molybdenum sulfide selenide (P-3m1, no. 164), two-dimensional crystal, 2 layers by DFT-PBE -> ionization potential (IP) 5.8 eV
GeSi3 (P3m1), (11-20) surface, 7.7 Å film, hydrogen-capped by DFT (LDA) -> ionization potential (IP) 4.9 eV
aluminium oxide, thin film exposing the (0001) face, about 9 Å thick, with In for the outermost Al by DFT-PBEsol -> ionization potential (IP) 4.5 eV
beta-gallia (100), 17.9 Å film by DFT (LDA) -> ionization potential (IP) 7.3 eV